{"formula": "(0001) face of β-Si3N4 carrying 6.0 Si–H and 6.0 NH per nm²", "case": "etch step (*N)2(*NH)SiH + HCl(g) → (*N)2(*NH)SiCl + H2(g) (HCl replacing H), 1.50 nm² surface cell", "xc": "transition-state theory on HSE06-D3(BJ)//r²SCAN+rVV10", "remark": "r2SCAN+rVV10 missed its lab check on barriers", "log10 of the forward rate per vacant site (s⁻¹) from the gas at a reactant partial pressure of 1 Torr and 25 °C": -17.2, "log10 of the forward rate per vacant site (s⁻¹) from the gas at a reactant partial pressure of 1 Torr and 250 °C": -8.6, "log10 of the forward rate per vacant site (s⁻¹) from the gas at a reactant partial pressure of 1 Torr and 600 °C": -3.9, "log₁₀ of the surface reaction rate constant k (s⁻¹) from the adsorbed state at 25 °C": -13.1, "log₁₀ of the surface reaction rate constant k (s⁻¹) from the adsorbed state at 250 °C": -2.2, "log₁₀ of the surface reaction rate constant k (s⁻¹) from the adsorbed state at 600 °C": 3.6}
{"formula": "slab of Ge(111) whose top-layer atoms are each capped with one H", "case": "etch step (*Ge)SiH(OH)2 + HCl(g) → *GeH + SiHCl(OH)2(g) (HCl breaking the last Si-Ge back bond), 1.25 nm² surface cell", "xc": "transition-state theory on HSE06-D3(BJ)//r²SCAN+rVV10 with a ωB97M-V cluster correction", "remark": "r2SCAN+rVV10 missed its lab check on barriers", "log10 of the forward rate per vacant site (s⁻¹) from the gas at a reactant partial pressure of 1 Torr and 25 °C": -16.3, "log10 of the forward rate per vacant site (s⁻¹) from the gas at a reactant partial pressure of 1 Torr and 250 °C": -8.5, "log10 of the forward rate per vacant site (s⁻¹) from the gas at a reactant partial pressure of 1 Torr and 600 °C": -4.2, "log₁₀ of the surface reaction rate constant k (s⁻¹) from the adsorbed state at 25 °C": -10.9, "log₁₀ of the surface reaction rate constant k (s⁻¹) from the adsorbed state at 250 °C": -1.2, "log₁₀ of the surface reaction rate constant k (s⁻¹) from the adsorbed state at 600 °C": 4.0}
{"formula": "a-SiO2 with a free-OH surface coverage of 1.4 groups/nm²", "case": "etch step (*O)3Si(OH) + HCl(g) → (*O)2SiCl(OH) + *OH (HCl breaking the Si-O back bond), Si site with initial Si-O bond lengths of 1.62, 1.63, 1.65 and 1.66 Å, cleavage of the 1.66 Å bond, 1.45 nm² surface cell", "xc": "transition-state theory on HSE06-D3(BJ)//r²SCAN+rVV10 with a ωB97M-V cluster correction", "remark": "r2SCAN+rVV10 missed its lab check on barriers; one patch of a glass that a learned potential made; one site of one small amorphous model; the surface is metastable, as it has a lower form", "log10 of the forward rate per vacant site (s⁻¹) from the gas at a reactant partial pressure of 1 Torr and 25 °C": -7.9, "log10 of the forward rate per vacant site (s⁻¹) from the gas at a reactant partial pressure of 1 Torr and 250 °C": -3.5, "log10 of the forward rate per vacant site (s⁻¹) from the gas at a reactant partial pressure of 1 Torr and 600 °C": -1.1, "log₁₀ of the surface reaction rate constant k (s⁻¹) from the adsorbed state at 25 °C": -3.4, "log₁₀ of the surface reaction rate constant k (s⁻¹) from the adsorbed state at 250 °C": 3.3, "log₁₀ of the surface reaction rate constant k (s⁻¹) from the adsorbed state at 600 °C": 6.9}
{"formula": "otherwise saturated H/Si(001)-(2×1) surface", "case": "reaction GeH3SiH3(g) → GeH2SiH3* + H* (dissociative adsorption) at the two atoms of one dimer (bare Si and bare Si), 2.36 nm² supercell", "xc": "transition-state theory on HSE06-D3(BJ)//r²SCAN+rVV10 with a ωB97M-V cluster correction", "remark": "r2SCAN+rVV10 missed its lab check on barriers", "log10 of the gas-surface reaction rate per available site (s⁻¹) at a reactant partial pressure of 1 Torr and 400 °C": 3.0, "log10 of the gas-surface reaction rate per available site (s⁻¹) at a reactant partial pressure of 1 Torr and 600 °C": 2.7, "log10 of the gas-surface reaction rate per available site (s⁻¹) at a reactant partial pressure of 1 Torr and 800 °C": 2.6, "log10 of the gas-surface reaction rate per available site (s⁻¹) at a reactant partial pressure of 1 Torr and 1000 °C": 2.5, "log10 k for the surface reaction of the adsorbed reactant (k in s⁻¹, 400 °C)": 10.1, "log10 k for the surface reaction of the adsorbed reactant (k in s⁻¹, 600 °C)": 10.6}
{"formula": "H/4H-SiC(000-1) at a coverage of one H on every surface C site", "case": "etch step (*Si)3CH + HF(g) → (*Si)3CF + H2(g) (HF replacing H), 0.98 nm² surface cell", "xc": "transition-state theory on r²SCAN+rVV10", "remark": "this method missed its lab check on barriers; on the hexagonally stacked one of this polytype's two terraces", "log10 of the forward rate per vacant site (s⁻¹) from the gas at a reactant partial pressure of 1 Torr and 25 °C": -56.9, "log10 of the forward rate per vacant site (s⁻¹) from the gas at a reactant partial pressure of 1 Torr and 250 °C": -30.7, "log10 of the forward rate per vacant site (s⁻¹) from the gas at a reactant partial pressure of 1 Torr and 600 °C": -16.6, "log₁₀ of the surface reaction rate constant k (s⁻¹) from the adsorbed state at 25 °C": -51.4, "log₁₀ of the surface reaction rate constant k (s⁻¹) from the adsorbed state at 250 °C": -24.0}
{"formula": "Si0.5Ge0.5(100)-(2×1):Cl (one Cl per dimer atom)", "case": "etch step (*Si)SiCl3 + HCl(g) → *SiH + SiCl4(g) (HCl breaking the last Si-Si back bond; once the site has reacted with 2 HCl), site: Si, initial bonds (Å): Cl 2.04, Cl 2.04, Cl 2.04, Si 2.38, bond broken: 2.38 Å, cell area: 1.22 nm²", "xc": "transition-state theory on r²SCAN+rVV10", "remark": "this method missed its lab check on barriers; a higher saddle may lie on the way; a lower path may exist; includes the strain of a crowded layer; one random arrangement of the alloy", "log10 of the forward rate per vacant site (s⁻¹) from the gas at a reactant partial pressure of 1 Torr and 25 °C": -25.7, "log10 of the forward rate per vacant site (s⁻¹) from the gas at a reactant partial pressure of 1 Torr and 250 °C": -13.4, "log10 of the forward rate per vacant site (s⁻¹) from the gas at a reactant partial pressure of 1 Torr and 600 °C": -6.7, "log₁₀ of the surface reaction rate constant k (s⁻¹) from the adsorbed state at 25 °C": -19.3, "log₁₀ of the surface reaction rate constant k (s⁻¹) from the adsorbed state at 250 °C": -6.1}